We ran r2SCAN on O_i in an Pt(111)/a-SiO2/Pt(111) stack (2.0 Å from the terminating plane of the electrode at interface 1, density per area 9.9×10¹³ cm⁻²) (remark: one site in one model) and found that its number of electrons transferred from the defect to the electrode (Bader) is -0.91, its shortest bond distance from the O atom, to a neighboring Si is 1.64 angstrom and its net Bader charge of the O atom is -1.27 e.

We ran r²SCAN with semicore states on a Ga atom (bonded to 4 O at 1.77 to 2.00 Å) in amorphous Ga2O3 (a-Ga2O3) (sample 1, generated by quenching, no defect introduced) (remark: such values missed their lab check; a learned potential made the glass; the sign means little, as η is near 1) and found that its C_Q(⁷¹Ga) is 32.8 MHz.